Computed values

Re4CoNiSn6 (Immm, no. 71) by HSE06 → formation enthalpy 0.21 eV/atom
Nb4InB2P (P-6m2) by MACE-MPA-0 (machine-learned potential) → formation enthalpy -0.58 eV/atom
Hf3Sn (Pm-3m, no. 221) by AM05 → formation enthalpy -0.30 eV/atom
Mg2ZrZn6 (P6/mmm, no. 191) by SevenNet-l3i5 (machine-learned potential) → formation enthalpy -0.18 eV/atom
HfZr2NbN4 (Pmm2) by PET-OMat-S (machine-learned potential) → formation enthalpy -1.59 eV/atom
CoPtSe4 (P2/m, no. 10) by rVV10 → formation enthalpy -0.31 eV/atom
ordered Mg0.25Cd0.25Zn0.5Te (P-42m, no. 111) by PET-OMAD-S (machine-learned potential) → formation enthalpy -0.49 eV/atom
HfPd2Al (P63/mmc) by PET-MAD-S 1.6 (machine-learned potential) → formation enthalpy -0.85 eV/atom